r²SCAN molecular dynamics predicts that the recoil ejection of SiF from the surface of HF-modified Si(100) (3.4 HF nm⁻² added to the bare p(2×2) buckled-dimer surface) (entire SiF fragment knocked perpendicularly away from the surface, initially held by 3 Si–Si bonds with its Si atom 1.51 Å lower than the highest atom, lateral cell area 1.18 nm², 0 K) (remark: this method missed its lab check on differences between elements' cohesive energies; the threshold for a recoil of one of its atoms alone could be quite different) has an Eth for recoil ejection of 8.44 eV and a recoil threshold energy normalised by the frozen-atom removal energy of 1.32.